Computed values

Calculations on the aqueous oxidation of the Si-Si bond of SiH2(OH)-SiH3 (a cluster model of silicon) by HO2⁻ (3 further explicit waters, etchant at 1 mol/L, multistep oxidation) with PBE0-D3(BJ)/SMD//B3LYP-D4 (remark: this method missed its lab check) yield a ΔG<sub>RC</sub> relative to isolated reactants (T = 25 °C) of -14.7 kJ/mol, a Gibbs free energy of the first transition state (Si-O bond formation) relative to the separated reactants at 25 °C of 19.1 kJ/mol, a G(adduct intermediate) − G(separated reactants) at 25 °C of -0.6 kJ/mol, a free energy of the second transition state (Si–O bond forming, Si–Si and O–O bonds breaking, hydrogen transfer) with respect to the isolated reactants at 25 °C of 10.0 kJ/mol and a ΔG(separated reactants → product complex) at 25 °C of -519.9 kJ/mol.
Calculations on scission of the Si–N bond in a corner SiH-NH moiety of the Si<sub>4</sub>(NH)<sub>6</sub> cage, a molecular model of silicon nitride with H substituents at the remaining corners, by aqueous F⁻ (extra explicit waters: 3, etchant: 1 M, mechanism: associative) with ωB97M-V/SMD//B3LYP-D4 (remark: this method missed its lab check) yield a ΔG<sub>RC</sub> relative to isolated reactants (T = 25 °C) of 30.2 kJ/mol, a Gibbs free energy of the first transition state (Si-F bond formation) relative to the separated reactants at 25 °C of 53.1 kJ/mol, a Gibbs free energy of the first intermediate (adduct) relative to the separated reactants at 25 °C of 32.6 kJ/mol, a Gibbs free energy of the second transition state (H transfer) relative to the separated reactants at 25 °C of 48.5 kJ/mol, a ΔG(separated reactants → adduct Int2) at 25 °C of 36.1 kJ/mol and a ΔG(separated reactants → product complex) at 25 °C of -53.1 kJ/mol.
Calculations on the aqueous oxidation of the Si-H bond of Si(SiH3)3-H (a cluster model of silicon) by HO2⁻ (3 further explicit waters, etchant at 1 mol/L, multistep oxidation) with ωB97M-V/C-PCM//B3LYP-D4 (remark: this method missed its lab check) yield a ΔG<sub>RC</sub> relative to isolated reactants (T = 25 °C) of 20.9 kJ/mol, a Gibbs free energy of the first transition state (Si-O bond formation) relative to the separated reactants at 25 °C of 27.0 kJ/mol, a G(adduct intermediate) − G(separated reactants) at 25 °C of 19.0 kJ/mol and a ΔG(separated reactants → product complex) at 25 °C of -408.1 kJ/mol.
Calculations on the aqueous cleavage of the Si-Si bond of SiH3-SiH3 (a cluster model of silicon) by HF with H3O⁺ (3 further explicit waters, etchant at 1 mol/L, its parts already together, direct path with no adduct) with LC-ωPBE-D3(BJ)/SMD//B3LYP-D4 (remark: this method missed its lab check) yield a ΔG<sub>RC</sub> relative to isolated reactants (T = 25 °C) of 29.0 kJ/mol, a ΔG‡ relative to separated reactants (Si-F forming, Si-Si breaking, 3 H transfers, 25 °C) of 147.2 kJ/mol and a ΔG(separated reactants → product complex) at 25 °C of -41.7 kJ/mol.
Calculations on the aqueous cleavage of the In-P bond of InCl2(H2O)-PH2 (a cluster model of InP) by water (3 further explicit waters, in pure water, hydrolysis) with ωB97M-V/SMD//B3LYP-D4 (remark: this method missed its lab check; includes the metal's uptake of water; the metal may hold too few waters) yield a ΔG<sub>RC</sub> relative to isolated reactants (T = 25 °C) of 5.6 kJ/mol, a Gibbs free energy of the first transition state (H transfer) relative to the separated reactants at 25 °C of 85.8 kJ/mol, a free energy ΔG of the uncleaved intermediate (no group other than water added to the metal) measured from the separate reactants at 25 °C of 29.1 kJ/mol, a Gibbs energy of the In–P cleavage transition state (TS2) at 25 °C measured from the reactants at infinite separation of 37.6 kJ/mol and a ΔG(separated reactants → product complex) at 25 °C of 32.7 kJ/mol.
Calculations on the aqueous cleavage of the Ti-N bond of Ti(NH2)3-NHTi(NH2)3 (a cluster model of a nitrogen-rich nitride of Ti) by HCl (3 further explicit waters, etchant at 1 mol/L, its parts already together, direct path with no adduct) with LC-ωPBE-D3(BJ)/SMD//B3LYP-D4 (remark: this method missed its lab check; includes the metal's uptake of water; the metal may hold too few waters; forms with a further bridge, which can be much lower, were left out) yield a ΔG<sub>RC</sub> relative to isolated reactants (T = 25 °C) of -317.3 kJ/mol, a relative free energy of the TS (Ti-Cl formation and Ti-N cleavage, separated reactants = 0, 25 °C) of -261.1 kJ/mol and a ΔG(separated reactants → product complex) at 25 °C of -306.8 kJ/mol.
Calculations on the H<sub>3</sub>PO<sub>4</sub>-facilitated splitting of the Si–N linkage of Si(NHSiH<sub>3</sub>)<sub>2</sub>(NH<sub>2</sub>)-NHSiH<sub>3</sub> (a molecular model of silicon nitride) by water in aqueous media (extra explicit waters: 3, etchant: 1 M, mechanism: associative) with PBE0-D3(BJ)/SMD//B3LYP-D4 (remark: this method missed its lab check) yield a ΔG<sub>RC</sub> relative to isolated reactants (T = 25 °C) of -7.6 kJ/mol, a Gibbs free energy of the first transition state (Si-O bond formation) relative to the separated reactants at 25 °C of 32.6 kJ/mol, a Gibbs free energy of the first intermediate (adduct) relative to the separated reactants at 25 °C of 13.5 kJ/mol, a Gibbs free energy change from the isolated reactants to the second transition state (involving 2 H transfers) at 25 °C of 18.1 kJ/mol, a ΔG(separated reactants → adduct Int2) at 25 °C of -11.5 kJ/mol and a ΔG(TS3, Si–N cleavage) vs. separated reactants at 25 °C of -5.2 kJ/mol.
Calculations on the H<sub>3</sub>PO<sub>4</sub>-aided aqueous reaction of water with the SiO<sub>2</sub> model cluster Si(OH)F<sub>2</sub>-OSi(OH)<sub>3</sub> that breaks the Si–O bond (extra explicit waters: 3, etchant: 1 M, mechanism: associative) with LC-ωPBE-D3(BJ)/SMD//B3LYP-D4 (remark: this method missed its lab check) yield a ΔG<sub>RC</sub> relative to isolated reactants (T = 25 °C) of 4.5 kJ/mol, a Gibbs free energy of the first transition state (Si-O bond formation) relative to the separated reactants at 25 °C of 34.2 kJ/mol, a Gibbs free energy of the first intermediate (adduct) relative to the separated reactants at 25 °C of 13.8 kJ/mol, a Gibbs free energy of the second transition state (H transfer) relative to the separated reactants at 25 °C of 25.2 kJ/mol, a ΔG(separated reactants → adduct Int2) at 25 °C of 24.8 kJ/mol and a relative Gibbs energy of intermediate 3 (adduct, 25 °C, separated reactants = 0) of 46.5 kJ/mol.
With LC-ωPBE-D3(BJ)/SMD//B3LYP-D4, we obtain for the cleavage of the Ge–Si bond by aqueous F⁻ in the GeH(GeH<sub>3</sub>)(SiH<sub>3</sub>)-SiH<sub>3</sub> cluster model of SiGe (3 additional explicit water molecules, 1 M etchant, direct pathway without adduct formation) (remark: this method missed its lab check) a ΔG<sub>RC</sub> relative to isolated reactants (T = 25 °C) of 34.9 kJ/mol, a Gibbs energy of the first intermediate relative to the separated reactants (with the bond broken and a new group on the center, 25 °C) of 187.8 kJ/mol, a G(INT2) − G(separated reactants) at 25 °C (bond broken, new group on the center) of 190.4 kJ/mol, a Gibbs free energy of TS3 (H transfer) relative to the separated reactants at 25 °C of 191.7 kJ/mol and a ΔG(separated reactants → product complex) at 25 °C of 71.9 kJ/mol.
Calculations on the aqueous cleavage of the Si-N bond of Si(NH2)3-NHSiH3 (a cluster model of silicon nitride) by NH2OH (by its O) (3 further explicit waters, etchant at 1 mol/L, associative path) with PBE0-D3(BJ)/SMD//B3LYP-D4 (remark: this method missed its lab check) yield a ΔG<sub>RC</sub> relative to isolated reactants (T = 25 °C) of 7.9 kJ/mol, a first transition-state free energy with respect to infinitely separated reactants (silicon–oxygen bond formation and hydrogen transfer, 25 °C) of 63.6 kJ/mol, a Gibbs free energy of the first intermediate (adduct) relative to the separated reactants at 25 °C of 0.8 kJ/mol, a ΔG(separated reactants → adduct Int2) at 25 °C of 49.4 kJ/mol, a G<sub>rel</sub> of the 3rd TS (Si–N bond scission with H transfer, T = 25 °C, zero at isolated reactants) of 56.2 kJ/mol and a ΔG(separated reactants → product complex) at 25 °C of -24.9 kJ/mol.
Calculations on the aqueous-phase reaction of the [B(OH)F<sub>2</sub>-F]⁻ anion with water to break the B-F bond (3 further explicit waters, in pure water, dissociative path) with r2SCAN-D4/SMD//B3LYP-D4 (remark: this method missed its lab check) yield a ΔG<sub>RC</sub> relative to isolated reactants (T = 25 °C) of 10.3 kJ/mol, a Gibbs free energy of the intermediate (bond cleaved, nothing in its place) relative to the separated reactants at 25 °C of 73.3 kJ/mol and a ΔG(separated reactants → product complex) at 25 °C of 27.6 kJ/mol.
With ωB97M-V/C-PCM//B3LYP-D4, we obtain for OH⁻-induced rupture of the Si–H bond of SiH<sub>3</sub>-H in aqueous media (extra explicit waters: 3, etchant: 1 M, mechanism: associative) (remark: this method missed its lab check) a ΔG<sub>RC</sub> relative to isolated reactants (T = 25 °C) of 32.6 kJ/mol, a Gibbs free energy of the first transition state (Si-O bond formation) relative to the separated reactants at 25 °C of 46.1 kJ/mol, a Gibbs free energy of the first intermediate (adduct) relative to the separated reactants at 25 °C of 28.1 kJ/mol, a Gibbs energy of the Si–H cleavage transition state (TS2) at 25 °C measured from the reactants at infinite separation of 63.8 kJ/mol, a G(INT2) − G(separated reactants) at 25 °C (bond broken, new group on the center) of 40.8 kJ/mol and a Gibbs free energy of TS3 (H transfer) relative to the separated reactants at 25 °C of 46.2 kJ/mol.